First-principles data

Task: estimate the DFT-HSE06 result for a vacant Si site neighboring the H interstitial in low quartz (silicon(IV) oxide) (most stable configuration of each charge state) (remark: depends on the cell's size; not checked against measurements).
Answer: relaxation volume of the defect with charge 0 -12.7 Å3